Compound & Case & Method & Remark & Nearest-neighbour Ni_ads–Al_surf distance [Å] & Shortest bond between an Ni atom of the adsorbate and an Ni atom of the surface [Å] & Nearest-neighbour Cl_ads–Al_surf distance [Å] & Nickel–chlorine bond length in the adsorbate [Å] \\
\hline
NiCl adsorbed on the C2H5-precovered (5.3 nm⁻²), Al/Ni-terminated NiAl(110) surface & 0.94 nm² cell & rev-vdW-DF2 & an adsorbed state may be short-lived; the layer has a lower arrangement that the search missed & 2.38 & 2.49 & 2.40 & 2.22 \\